decomposition of surface-bound HCHO to surface-bound CH₂ and O on Ir(111) with 2.9 coadsorbed CH₂CHCH₂ per nm², periodic surface cell of 1.03 square nanometres
functional: harmonic transition-state theory on r2SCAN+rVV10//rev-vdW-DF2
remark: the same calculation in rev-vdW-DF2 missed its lab check on clean surfaces' barriers
decadic logarithm of the forward rate coefficient in s⁻¹ at 200 °C: 1.9
decadic logarithm of the forward rate coefficient in s⁻¹ at 300 °C: 3.8
decadic logarithm of the forward rate coefficient in s⁻¹ at 400 °C: 5.2
log10 of the reverse rate constant in s⁻¹ at 300 °C, per site at unit coverages: 0.7

CH₃OH* → CH₃O* + H* on Mo(110) precovered with 6.2 I/nm², periodic surface cell of 1.12 square nanometres
functional: harmonic transition-state theory on r2SCAN+rVV10//rev-vdW-DF2
remark: the same calculation in rev-vdW-DF2 missed its lab check on clean surfaces' barriers
decadic logarithm of the forward rate coefficient in s⁻¹ at 200 °C: 10.8
decadic logarithm of the forward rate coefficient in s⁻¹ at 300 °C: 11.3
decadic logarithm of the forward rate coefficient in s⁻¹ at 400 °C: 11.6
log10 of the reverse rate constant in s⁻¹ at 300 °C, per site at unit coverages: -1.9

the reaction Rh(CH2CHCHCH2)(Cp)* + O* → Rh(CH2CHCHCH2)* + cyclo[CH(O)CHCHCHCH]* on Rh(211)
functional: harmonic transition-state theory on rev-vdW-DF2
remark: this method missed its lab check on barriers; the path may rise further; a much lower path may exist; only an estimate, as no saddle converged
log10(kf/s⁻¹) at 200 °C, per site at unit coverages: -17.2
log10(kf/s⁻¹) at 300 °C, per site at unit coverages: -12.2
log10(kf/s⁻¹) at 400 °C, per site at unit coverages: -8.6
log10 of the reverse rate constant in s⁻¹ at 300 °C, per site at unit coverages: -13.3

reaction Ru(tmm)(CO)3* → Ru(tmm)(CO)2* + CO* on Ru(10-15) precovered with 8.9 CO per nm², 1.69 nm² cell, tmm: trimethylenemethane
functional: harmonic transition-state theory on rev-vdW-DF2
remark: this method missed its lab check on clean surfaces' barriers; an adsorbed state may be short-lived; may be too fast, as any rise to the separated fragments isn't counted
decadic logarithm of the forward rate coefficient in s⁻¹ at 200 °C: 11.6
decadic logarithm of the forward rate coefficient in s⁻¹ at 300 °C: 11.8
decadic logarithm of the forward rate coefficient in s⁻¹ at 400 °C: 11.9

MoO₂Cl₂(ads) → MoO₂Cl(ads) + Cl(ads) on Si-terminated Mo₃Si(110), N(CH₃)₂-precovered at 3.7 nm⁻², periodic surface cell of 1.35 square nanometres
functional: harmonic transition-state theory on rev-vdW-DF2
remark: this method missed its lab check on clean surfaces' barriers; the layer rearranges into a higher form than its reference, and a lower one may exist; the search may have missed a lower arrangement of the layer; may be too fast, as any rise to the separated fragments isn't counted
decadic logarithm of the forward rate coefficient in s⁻¹ at 200 °C: 6.3
decadic logarithm of the forward rate coefficient in s⁻¹ at 300 °C: 7.5
decadic logarithm of the forward rate coefficient in s⁻¹ at 400 °C: 8.3
common logarithm of the reaction probability per surface collision from the gas phase at 300 °C, layer blocking not included: 0.0

dissociation of adsorbed AlCl₃F into adsorbed AlCl₂F and Cl on the Al/Ru-terminated RuAl(110) surface
functional: harmonic transition-state theory on optB88-vdW//rev-vdW-DF2
remark: the same calculation in rev-vdW-DF2 missed its lab check on barriers
decadic logarithm of the forward rate coefficient in s⁻¹ at 200 °C: 9.6
decadic logarithm of the forward rate coefficient in s⁻¹ at 300 °C: 10.1
decadic logarithm of the forward rate coefficient in s⁻¹ at 400 °C: 10.5
log10 of the reverse rate constant in s⁻¹ at 300 °C, per site at unit coverages: 7.3

the reaction AlBrI3* → AlI3* + Br* on Al-terminated D023-ZrAl3(110)
functional: harmonic transition-state theory on r2SCAN+rVV10//rev-vdW-DF2
remark: the same calculation in rev-vdW-DF2 missed its lab check on barriers; only an estimate, as no saddle converged; further bonds break past the saddle
decadic logarithm of the forward rate coefficient in s⁻¹ at 200 °C: 5.6
decadic logarithm of the forward rate coefficient in s⁻¹ at 300 °C: 6.8
decadic logarithm of the forward rate coefficient in s⁻¹ at 400 °C: 7.6
log10 of the reverse rate constant in s⁻¹ at 300 °C, per site at unit coverages: -3.9

the reaction Cu(Cp)* → Cu(cyclo[CCHCHCHCH])* + H* on Al/Cu-terminated θ-CuAl2(101)
functional: harmonic transition-state theory on r2SCAN+rVV10//rev-vdW-DF2
remark: the same calculation in rev-vdW-DF2 missed its lab check on barriers
decadic logarithm of the forward rate coefficient in s⁻¹ at 200 °C: -1.2
decadic logarithm of the forward rate coefficient in s⁻¹ at 300 °C: 1.3
decadic logarithm of the forward rate coefficient in s⁻¹ at 400 °C: 3.1
log10 of the reverse rate constant in s⁻¹ at 300 °C, per site at unit coverages: 5.1